Simulation summary

Q: What does TASK give for C on O's site with added H near the interface of amorphous SiO2 on amorphous InGaZnO4 (model 2) (1.9 Å into the amorphous InGaZnO4 from interface 1) (remark: one site in one model; a metastable level in HSE06; the glass itself may hold the carrier; includes a wider rearrangement of the stack; its depth differs with its charge; the same calculation in HSE06 missed its lab check)?
A: The (+3/+2) charge transition level above the a-InGaZnO<sub>4</sub> VBM is 1.81 eV.